Computed values

| crystal | space group | functional | result |
|---|---|---|---|
| trigonal Cl6 Cs1 Th1 Tl1 | P-31c | r2SCAN+rVV10 | modulus of the chlorine nuclear quadrupole coupling e²Qq/h 6.66 MHz; highest Cl NQR frequency 3.55 MHz |
| tetragonal In1 Pd1 Zr2 | P4/mmm | r2SCAN meta-GGA | modulus of the palladium nuclear quadrupole coupling e²Qq/h 23.3 MHz; highest Pd NQR frequency 6.99 MHz; In-site Vzz -12.5 ×10²¹ V/m²; asymmetry parameter of the electric field gradient at In 0.00; modulus of the indium nuclear quadrupole coupling e²Qq/h 234 MHz; highest In NQR frequency 38.9 MHz |
| Nb2FeCoIr2Zn2 | P-4m2 | r2SCAN meta-GGA | modulus of the zinc nuclear quadrupole coupling e²Qq/h 0.725 MHz; highest Zn NQR frequency 0.217 MHz |
| tetragonal Ni14 Ti1 Zn1 | P4/mmm | r2SCAN meta-GGA | modulus of the zinc nuclear quadrupole coupling e²Qq/h 0.600 MHz; highest Zn NQR frequency 0.180 MHz |
| Ba2Au4ZnSn3 | P-4m2 | r2SCAN meta-GGA | modulus of the zinc nuclear quadrupole coupling e²Qq/h 12.4 MHz; highest Zn NQR frequency 3.73 MHz |
| Ba2Zn2Sb2O | P63/mmc | r2SCAN+rVV10 | modulus of the antimony nuclear quadrupole coupling e²Qq/h 252 MHz; highest Sb NQR frequency 75.7 MHz; O-site Vzz 9.95 ×10²¹ V/m²; asymmetry parameter of the electric field gradient at O 0.00; modulus of the oxygen nuclear quadrupole coupling e²Qq/h 6.16 MHz; highest O NQR frequency 1.85 MHz |
| tetragonal Bi1 Hf2 Sb1 | P4mm | r2SCAN meta-GGA | modulus of the antimony nuclear quadrupole coupling e²Qq/h 86.0 MHz; highest Sb NQR frequency 25.8 MHz |
| tetragonal Al1 Ni2 Ti5 Zr2 | P4/mbm | r2SCAN meta-GGA | modulus of the nickel nuclear quadrupole coupling e²Qq/h 29.4 MHz; highest Ni NQR frequency 14.7 MHz; Al-site Vzz 0.47 ×10²¹ V/m²; asymmetry parameter of the electric field gradient at Al 0.00; modulus of the aluminum nuclear quadrupole coupling e²Qq/h 1.65 MHz; highest Al NQR frequency 0.495 MHz |